Calculated properties

Task: estimate the r2SCAN meta-GGA result for a substitutional S impurity at the N site in InZr3N2 (P6_3/mmc) (1 in 12).
Answer: mean density of states in a window of roughly ±0.4 eV centred on E_F 0.419 states/eV per atom